Compound	Symmetry	System	Theory	Lattice thermal conductivity within one 100 nm grain (a) [W/(m K)]	Lattice thermal conductivity within one 100 nm grain (b) [W/(m K)]	Lattice thermal conductivity within one 100 nm grain (c) [W/(m K)]
Ag2In2TeSe3	C2	calculated at 300 K	r2SCAN+rVV10	0.58	0.52	0.57